{"formula": "C1 Si1 Sn1", "sg": "P3̄m1, no. 164", "case": "uniaxially strained by -3% along [11̄00]", "xc": "DFT-PBEsol", "lowest optical phonon at the zone centre (negative if imaginary) [cm⁻¹]": 68.44}
{"formula": "K2CdSiSe4", "sg": "I-4", "xc": "DFT-PBEsol", "lowest optical phonon at the zone centre (negative if imaginary) [cm⁻¹]": 35.94, "mean electronic relative permittivity": 5.203, "long-wavelength refractive index (mean over directions)": 2.281, "birefringence (extraordinary less ordinary index)": -0.113}
{"formula": "Hg1 O1 Sb1 Se1", "sg": "C2, no. 5", "xc": "DFT-r2SCAN", "lowest optical phonon at the zone centre (negative if imaginary) [cm⁻¹]": 10.35, "long-wavelength refractive index (mean over directions)": 2.909}
{"formula": "Pb4As2ClBr", "sg": "P2/m", "xc": "DFT-r2SCAN", "lowest optical phonon at the zone centre (negative if imaginary) [cm⁻¹]": 32.34}
{"formula": "TiRu7", "sg": "Fm-3m", "xc": "DFT-r2SCAN", "lowest optical phonon at the zone centre (negative if imaginary) [cm⁻¹]": 48.51}
{"formula": "Mn1 Nb2", "sg": "I4/mmm, no. 139", "xc": "DFT-HSE06", "lowest optical phonon at the zone centre (negative if imaginary) [cm⁻¹]": 188.6}
{"formula": "Ga1 Nb1 O4", "sg": "C2/m, no. 12", "case": "(010)-plane biaxial strain: +1.5%", "xc": "DFT-PBEsol", "lowest optical phonon at the zone centre (negative if imaginary) [cm⁻¹]": 113.9}
{"formula": "Cu2 Mn1 Se2 Si1 Te2", "sg": "Fmm2, no. 42", "xc": "DFT-HSE06", "lowest optical phonon at the zone centre (negative if imaginary) [cm⁻¹]": 49.88}
{"formula": "InGa2TeSe2", "sg": "P3m1", "case": "+3.6% biaxial strain in the (0001) plane", "xc": "r2SCAN+D3(BJ)", "lowest optical phonon at the zone centre (negative if imaginary) [cm⁻¹]": 16.11}
{"formula": "Ba1 Li2 O4 Ti1", "sg": "I4̄2m, no. 121", "xc": "PBEsol+D3(BJ)", "lowest optical phonon at the zone centre (negative if imaginary) [cm⁻¹]": 147.8, "mean electronic relative permittivity": 3.845, "long-wavelength refractive index (mean over directions)": 1.961, "birefringence (extraordinary less ordinary index)": 0.043}
{"formula": "Sc1 Ti5 W2 Zn4", "sg": "I4/mmm, no. 139", "xc": "DFT-r2SCAN", "lowest optical phonon at the zone centre (negative if imaginary) [cm⁻¹]": 81.92}
{"formula": "Cl3 Li7 O2", "sg": "I4/mmm, no. 139", "case": "at 6 GPa", "xc": "DFT-r2SCAN", "lowest optical phonon at the zone centre (negative if imaginary) [cm⁻¹]": 118.1, "mean electronic relative permittivity": 3.007, "long-wavelength refractive index (mean over directions)": 1.734, "birefringence (extraordinary less ordinary index)": -0.003}
{"formula": "C1 Nb2 Si1", "sg": "Pmn2₁, no. 31", "xc": "DFT-PBEsol", "lowest optical phonon at the zone centre (negative if imaginary) [cm⁻¹]": 130.5, "electron-phonon coupling constant λ": 0.385, "electrons' mean free path at 300 K [nm]": 5.432}
{"formula": "Ga1 Y3 Zn2", "sg": "P4/mmm, no. 123", "xc": "PET-OMat-S (machine-learned potential)", "lowest optical phonon at the zone centre (negative if imaginary) [cm⁻¹]": 79.93}
{"formula": "SrCo3Ga2", "sg": "P6/mmm", "xc": "DFT-HSE06", "remark": "doubtful", "lowest optical phonon at the zone centre (negative if imaginary) [cm⁻¹]": 82.61}
{"formula": "ordered La₂Se₂.₅S₀.₅", "sg": "Pm, no. 6", "xc": "PET-MAD-S 1.6 (machine-learned potential)", "lowest optical phonon at the zone centre (negative if imaginary) [cm⁻¹]": 47.86}
{"formula": "AuCd-type MoIr", "case": "(001) biaxial strain, ε_∥ = +2%, ε_⊥ = 0", "xc": "MACE-MPA-0 (machine-learned potential)", "lowest optical phonon at the zone centre (negative if imaginary) [cm⁻¹]": 97.57}
{"formula": "Au4SnSiBi4", "sg": "Pm", "case": "-0.75% biaxial strain in the (001) plane", "xc": "PET-MAD-S 1.6 (machine-learned potential)", "lowest optical phonon at the zone centre (negative if imaginary) [cm⁻¹]": 15.66}
{"formula": "NaBaAgVSe4", "sg": "I-4", "xc": "DFT-PBEsol", "lowest optical phonon at the zone centre (negative if imaginary) [cm⁻¹]": 35.15}
{"formula": "Au4 B1 C1", "sg": "P4/mmm, no. 123", "xc": "DFT-r2SCAN", "lowest optical phonon at the zone centre (negative if imaginary) [cm⁻¹]": -216.7}
{"formula": "zinc-blende GaSb", "case": "[110]–[001] shear strain: +6.75%", "xc": "vdW-DF-C09", "lowest optical phonon at the zone centre (negative if imaginary) [cm⁻¹]": 213.3}
{"formula": "Al1 In2 N4 Y1", "sg": "P4̄2m, no. 111", "xc": "DFT-PBEsol", "lowest optical phonon at the zone centre (negative if imaginary) [cm⁻¹]": 118.2}
{"formula": "Al1 B4 Sb5", "sg": "R3m, no. 160", "xc": "PET-OMat-S (machine-learned potential)", "lowest optical phonon at the zone centre (negative if imaginary) [cm⁻¹]": 45.62}
{"formula": "Sn4Zn2SeTe5", "sg": "P3m1", "xc": "DFT-PBEsol", "lowest optical phonon at the zone centre (negative if imaginary) [cm⁻¹]": -28.82}